Calculated properties

perovskite potassium trifluoronickelate, -2.4% uniaxial strain along [110]
functional: PBE+U
remark: doubtful
hole conductivity effective mass (directional harmonic mean): 6.189 mₑ

BiKO6Sn2 [Fm-3m]
functional: DFT (PBE)
remark: doubtful
hole conductivity effective mass (directional harmonic mean): 1.364 mₑ

AsBa3O8P [R3m], +4.5% uniaxial strain along [0001]
functional: PBEsol+D3
hole conductivity effective mass (directional harmonic mean): 2.628 mₑ

Al2InN4Y [P-42m], +1.5% biaxial strain in the (110) plane
functional: DFT (PBEsol)
hole conductivity effective mass (directional harmonic mean): 1.432 mₑ

strontium hafnium oxide (SrHfO3) [P6_3/mmc]
functional: RPBE
hole conductivity effective mass (directional harmonic mean): 1.614 mₑ

Ga2Al3N5 [R3m], +4.5% shear strain between [11-20] and [1-100]
functional: DFT (PBEsol)
hole conductivity effective mass (directional harmonic mean): 0.564 mₑ
strain energy: 9.131 meV atom⁻¹
τ_shear: 5.997 GPa

ordered HfS0.5Se1.5, freestanding sheet
functional: rev-vdW-DF2
hole conductivity effective mass (directional harmonic mean): 0.210 mₑ

HfKLaO6Ti [F-43m], at 6 GPa
functional: DFT (r2SCAN)
remark: doubtful
hole conductivity effective mass (directional harmonic mean): 1.285 mₑ

Ta3VO10 [Pm]
functional: LAK
hole conductivity effective mass (directional harmonic mean): 2.371 mₑ

ordered ZnIn0.5Al1.5O4 [Cm], -4.5% biaxial strain in the (100) plane, other dimensions held
functional: PBE+D3(BJ)
remark: doubtful
hole conductivity effective mass (directional harmonic mean): 2.036 mₑ

GaLuN3Y [Imm2]
functional: DFT (PBE)
remark: doubtful
hole conductivity effective mass (directional harmonic mean): 0.496 mₑ

CsF6HfTl [P3m1]
functional: DFT (PBE)
hole conductivity effective mass (directional harmonic mean): 2.640 mₑ